the RPA on the spins' coupling (on r2SCAN+U's orbitals) predicts that KFe4Si3O12 (space group P1) has a RPA energy gain of ferromagnetic over antiparallel alignment of -65 meV per magnetic atom.
r2SCAN with independent particles and HSE06's gap, where absorption reaches 1 per μm gives BaCa2MgSi2O8 (space group P-3) (gap: HSE06, wavelength: 193, thickness: 500) (remark: by direct transitions alone, 0.17 eV above the indirect gap) a photon energy at which the absorption coefficient reaches 1 μm⁻¹ of 7.10 eV.
r2SCAN gives BaSr2(AsO4)2 (space group R-3m) a magnetic moment per atom of 0.0 μB per atom.
HSE06 gives K2LiAlH6 (space group R-3m) a calculated E_gap of 3.7 eV.
r2SCAN predicts that SnV2O7 (space group Pa-3) (remark: not an altermagnet) has a current spin polarization along the optimal direction of 0.00 %, a largest altermagnetic band splitting of 0.00 eV and an average altermagnetic (AM) splitting of opposite-spin bands of 0.000 eV.
r2SCAN gives Ti8Nb2Os (space group C2/m) a modulus of rigidity (G) of 45.3 GPa and a Young's modulus of elasticity of 122 GPa.
PBE0 gives TiV2O4 (space group Fd-3m) an atomic volume of 11 Å^3/atom.
PBEsol gives α′-FeCo a modulus of rigidity (G) of 101 GPa and a Young's modulus of elasticity of 262 GPa.